an isolated pair of neutral Sc and Nb atoms, lowest electronic state found, spin-unrestricted by scalar-relativistic r2SCAN -> expectation value of S² (2 Å apart) 2.10
two-atom system of uncharged In and Cs in free space, lowest electronic state found, spin-unrestricted by scalar-relativistic r2SCAN -> expectation value of S² (0.8 Å apart) 2.50, expectation value of S² (0.9 Å apart) 2.01, expectation value of S² (1 Å apart) 2.02, expectation value of S² (1.1 Å apart) 2.02, expectation value of S² (1.2 Å apart) 2.02, expectation value of S² (1.3 Å apart) 2.02
an isolated pair of neutral Te and Os atoms, lowest electronic state found, spin-unrestricted by scalar-relativistic r2SCAN -> expectation value of S² (0.4 Å apart) 0.00, expectation value of S² (0.45 Å apart) 0.00, expectation value of S² (0.5 Å apart) 2.00, expectation value of S² (0.6 Å apart) 1.00, expectation value of S² (0.7 Å apart) 2.01, expectation value of S² (0.8 Å apart) 2.01
an isolated pair of neutral Ga and Sr atoms, lowest electronic state found, spin-unrestricted by scalar-relativistic r2SCAN -> expectation value of S² (1.2 Å apart) 0.76, expectation value of S² (1.3 Å apart) 0.76, expectation value of S² (1.4 Å apart) 0.76, expectation value of S² (1.5 Å apart) 0.76, expectation value of S² (1.6 Å apart) 0.76, expectation value of S² (1.8 Å apart) 3.76
two-atom system of uncharged Li and Ag in free space, lowest electronic state found, spin-unrestricted by scalar-relativistic r2SCAN -> expectation value of S² (0.8 Å apart) 0.00, expectation value of S² (0.9 Å apart) 0.00, expectation value of S² (1 Å apart) 0.00, expectation value of S² (1.1 Å apart) 0.00, expectation value of S² (1.2 Å apart) 0.00, expectation value of S² (1.3 Å apart) 0.00
two-atom system of uncharged Ni and Nb in free space, lowest electronic state found, spin-unrestricted by scalar-relativistic r2SCAN -> expectation value of S² (2 Å apart) 3.93
an isolated pair of neutral S atoms, lowest electronic state found, spin-unrestricted by scalar-relativistic r2SCAN -> expectation value of S² (1.6 Å apart) 2.01, expectation value of S² (1.8 Å apart) 2.01
two-atom system of uncharged Mn and I in free space, lowest electronic state found, spin-unrestricted by scalar-relativistic r2SCAN -> expectation value of S² (1.3 Å apart) 6.01, expectation value of S² (1.4 Å apart) 6.02, expectation value of S² (1.5 Å apart) 6.02, expectation value of S² (1.6 Å apart) 6.02, expectation value of S² (1.8 Å apart) 6.03, expectation value of S² (2 Å apart) 6.14
two-atom system of uncharged Cu and Cd in free space, lowest electronic state found, spin-unrestricted by scalar-relativistic r2SCAN -> expectation value of S² (0.3 Å apart) 0.75, expectation value of S² (0.35 Å apart) 0.76, expectation value of S² (0.4 Å apart) 0.76, expectation value of S² (0.45 Å apart) 0.79, expectation value of S² (0.5 Å apart) 3.76, expectation value of S² (0.6 Å apart) 0.76
an isolated pair of neutral Ga and Ta atoms, lowest electronic state found, spin-unrestricted by scalar-relativistic r2SCAN -> expectation value of S² (0.35 Å apart) 2.01, expectation value of S² (0.4 Å apart) 0.00, expectation value of S² (0.45 Å apart) 0.00, expectation value of S² (0.5 Å apart) 0.00, expectation value of S² (0.6 Å apart) 2.01, expectation value of S² (0.7 Å apart) 2.01
two-atom system of uncharged Fe and Rh in free space, lowest electronic state found, spin-unrestricted by scalar-relativistic r2SCAN -> expectation value of S² (2 Å apart) 8.84
an isolated pair of neutral Cu and Sb atoms, lowest electronic state found, spin-unrestricted by scalar-relativistic r2SCAN -> expectation value of S² (0.3 Å apart) 2.02, expectation value of S² (0.35 Å apart) 1.00, expectation value of S² (0.4 Å apart) 2.00, expectation value of S² (0.45 Å apart) 0.00, expectation value of S² (0.5 Å apart) 0.00, expectation value of S² (0.6 Å apart) 0.00
two-atom system of uncharged O and La in free space, lowest electronic state found, spin-unrestricted by scalar-relativistic r2SCAN -> expectation value of S² (0.6 Å apart) 0.76, expectation value of S² (0.7 Å apart) 0.76, expectation value of S² (0.8 Å apart) 0.76, expectation value of S² (0.9 Å apart) 0.75, expectation value of S² (1 Å apart) 0.75, expectation value of S² (1.1 Å apart) 0.75
two-atom system of uncharged B and Rh in free space, lowest electronic state found, spin-unrestricted by scalar-relativistic r2SCAN -> expectation value of S² (0.125 Å apart) 2.00, expectation value of S² (0.15 Å apart) 2.00, expectation value of S² (0.2 Å apart) 2.00, expectation value of S² (0.25 Å apart) 0.00, expectation value of S² (0.3 Å apart) 0.00, expectation value of S² (0.35 Å apart) 0.00
two-atom system of uncharged H and Cs in free space, lowest electronic state found, spin-unrestricted by scalar-relativistic r2SCAN -> expectation value of S² (1.2 Å apart) 0.00, expectation value of S² (1.3 Å apart) 0.00, expectation value of S² (1.4 Å apart) 0.00, expectation value of S² (1.5 Å apart) 0.00, expectation value of S² (1.6 Å apart) 0.00, expectation value of S² (1.8 Å apart) 0.00
two-atom system of uncharged O and Mg in free space, lowest electronic state found, spin-unrestricted by scalar-relativistic r2SCAN -> expectation value of S² (0.07 Å apart) 2.00, expectation value of S² (0.1 Å apart) 2.00, expectation value of S² (0.125 Å apart) 0.42, expectation value of S² (0.15 Å apart) 0.00, expectation value of S² (0.2 Å apart) 0.00, expectation value of S² (0.25 Å apart) 0.00
two-atom system of uncharged Si and Cs in free space, lowest electronic state found, spin-unrestricted by scalar-relativistic r2SCAN -> expectation value of S² (2 Å apart) 0.76, expectation value of S² (2.2 Å apart) 0.76, expectation value of S² (2.4 Å apart) 3.75, expectation value of S² (2.6 Å apart) 3.75, expectation value of S² (2.8 Å apart) 3.75
two-atom system of uncharged Br and Sb in free space, lowest electronic state found, spin-unrestricted by scalar-relativistic r2SCAN -> expectation value of S² (0.3 Å apart) 2.02, expectation value of S² (0.35 Å apart) 2.02, expectation value of S² (0.4 Å apart) 2.00, expectation value of S² (0.45 Å apart) 6.01, expectation value of S² (0.5 Å apart) 6.01, expectation value of S² (0.6 Å apart) 6.01
two-atom system of uncharged C and F in free space, lowest electronic state found, spin-unrestricted by scalar-relativistic r2SCAN -> expectation value of S² (0.05 Å apart) 3.75, expectation value of S² (0.07 Å apart) 0.76, expectation value of S² (0.1 Å apart) 0.77, expectation value of S² (0.125 Å apart) 0.77, expectation value of S² (0.15 Å apart) 3.75, expectation value of S² (0.2 Å apart) 3.75
two-atom system of uncharged Fe and Ag in free space, lowest electronic state found, spin-unrestricted by scalar-relativistic r2SCAN -> expectation value of S² (0.7 Å apart) 3.75, expectation value of S² (0.8 Å apart) 3.76, expectation value of S² (0.9 Å apart) 3.76, expectation value of S² (1 Å apart) 3.76, expectation value of S² (1.1 Å apart) 3.76, expectation value of S² (1.2 Å apart) 3.76
two-atom system of uncharged Mg and Ru in free space, lowest electronic state found, spin-unrestricted by scalar-relativistic r2SCAN -> expectation value of S² (0.5 Å apart) 0.00, expectation value of S² (0.6 Å apart) 0.62, expectation value of S² (0.7 Å apart) 2.19, expectation value of S² (0.8 Å apart) 2.02, expectation value of S² (0.9 Å apart) 0.00, expectation value of S² (1 Å apart) 0.00
an isolated pair of neutral Co and Cu atoms, lowest electronic state found, spin-unrestricted by scalar-relativistic r2SCAN -> expectation value of S² (0.6 Å apart) 2.01, expectation value of S² (0.7 Å apart) 2.01, expectation value of S² (0.8 Å apart) 2.22, expectation value of S² (0.9 Å apart) 6.01, expectation value of S² (1 Å apart) 1.43, expectation value of S² (1.1 Å apart) 0.79
an isolated pair of neutral Ar and Sr atoms, lowest electronic state found, spin-unrestricted by scalar-relativistic r2SCAN -> expectation value of S² (0.6 Å apart) 0.00, expectation value of S² (0.7 Å apart) 0.00, expectation value of S² (0.8 Å apart) 0.00, expectation value of S² (0.9 Å apart) 0.00, expectation value of S² (1 Å apart) 6.00, expectation value of S² (1.1 Å apart) 6.00
two-atom system of uncharged Be and Tc in free space, lowest electronic state found, spin-unrestricted by scalar-relativistic r2SCAN -> expectation value of S² (0.35 Å apart) 0.75, expectation value of S² (0.4 Å apart) 0.75, expectation value of S² (0.45 Å apart) 0.75, expectation value of S² (0.5 Å apart) 0.75, expectation value of S² (0.6 Å apart) 0.75, expectation value of S² (0.7 Å apart) 0.75
two-atom system of uncharged Br and Bi in free space, lowest electronic state found, spin-unrestricted by scalar-relativistic r2SCAN -> expectation value of S² (0.35 Å apart) 2.01, expectation value of S² (0.4 Å apart) 6.02, expectation value of S² (0.45 Å apart) 6.02, expectation value of S² (0.5 Å apart) 6.01, expectation value of S² (0.6 Å apart) 6.01, expectation value of S² (0.7 Å apart) 2.03
two-atom system of uncharged Kr and Sr in free space, lowest electronic state found, spin-unrestricted by scalar-relativistic r2SCAN -> expectation value of S² (0.7 Å apart) 0.00, expectation value of S² (0.8 Å apart) 0.00, expectation value of S² (0.9 Å apart) 0.00, expectation value of S² (1 Å apart) 2.00, expectation value of S² (1.1 Å apart) 2.00, expectation value of S² (1.2 Å apart) 6.00
two-atom system of uncharged O and Cs in free space, lowest electronic state found, spin-unrestricted by scalar-relativistic r2SCAN -> expectation value of S² (1.1 Å apart) 0.75, expectation value of S² (1.2 Å apart) 0.75, expectation value of S² (1.3 Å apart) 0.75, expectation value of S² (1.4 Å apart) 0.75, expectation value of S² (1.5 Å apart) 0.75, expectation value of S² (1.6 Å apart) 0.75
an isolated pair of neutral Ni and I atoms, lowest electronic state found, spin-unrestricted by scalar-relativistic r2SCAN -> expectation value of S² (0.7 Å apart) 0.76, expectation value of S² (0.8 Å apart) 0.75, expectation value of S² (0.9 Å apart) 0.76, expectation value of S² (1 Å apart) 0.76, expectation value of S² (1.1 Å apart) 0.76, expectation value of S² (1.2 Å apart) 0.75
two-atom system of uncharged Be and Ta in free space, lowest electronic state found, spin-unrestricted by scalar-relativistic r2SCAN -> expectation value of S² (0.15 Å apart) 3.75, expectation value of S² (0.2 Å apart) 3.75, expectation value of S² (0.25 Å apart) 3.75, expectation value of S² (0.3 Å apart) 3.75, expectation value of S² (0.35 Å apart) 0.75, expectation value of S² (0.4 Å apart) 0.75
two-atom system of uncharged Cl and Zn in free space, lowest electronic state found, spin-unrestricted by scalar-relativistic r2SCAN -> expectation value of S² (1.1 Å apart) 0.75, expectation value of S² (1.2 Å apart) 0.75, expectation value of S² (1.3 Å apart) 0.75, expectation value of S² (1.4 Å apart) 0.75, expectation value of S² (1.5 Å apart) 0.75, expectation value of S² (1.6 Å apart) 0.75
two-atom system of uncharged Be and Kr in free space, lowest electronic state found, spin-unrestricted by scalar-relativistic r2SCAN -> expectation value of S² (0.35 Å apart) 2.01, expectation value of S² (0.4 Å apart) 2.01, expectation value of S² (0.45 Å apart) 2.00, expectation value of S² (0.5 Å apart) 2.00, expectation value of S² (0.6 Å apart) 2.01, expectation value of S² (0.7 Å apart) 0.00
two-atom system of uncharged Ga and Re in free space, lowest electronic state found, spin-unrestricted by scalar-relativistic r2SCAN -> expectation value of S² (0.35 Å apart) 0.00, expectation value of S² (0.4 Å apart) 0.00, expectation value of S² (0.45 Å apart) 0.00, expectation value of S² (0.5 Å apart) 0.00, expectation value of S² (0.6 Å apart) 0.00, expectation value of S² (0.7 Å apart) 0.00